Simulation summary

V_O defect in the interface region of a-La2O3 on a-SiO2, 4.6 Å into the amorphous SiO2 from interface 2, at a site bonded to 2 Si by HISS (remark: one site in one model; a metastable level in HSE06; includes a wider rearrangement of the stack; not converged with the cell's size; the same calculation in HSE06 missed its lab check) => (+1/0) charge transition level above the VBM of amorphous La2O3 0.63 eV